Simulation summary

Crystal & Symmetry & Functional & SOC-induced valence-band spin splitting [meV] & Valence-band spin-splitting coefficient α [eV Å] & Spin-orbit-induced spin splitting in the conduction band [meV] & Conduction-band spin-splitting constant α [eV Å] \\
\hline
BaBi₂LaS₆ & P2₁/c & r2SCAN + SOC & 0.00 & 0.00 & 0.00 & 0.00 \\
NaIF6 & R-3 & r2SCAN + SOC & 0.00 & 0.00 & 0.00 & 0.00 \\
C₂₀H₁₂FeN₈Pd & P1̄ & r2SCAN + SOC & 0.00 & 0.00 & 0.00 & 0.00 \\
As₂Ge₂O₇ & P1̄ & r2SCAN + SOC & 0.00 & 0.00 & 0.00 & 0.00 \\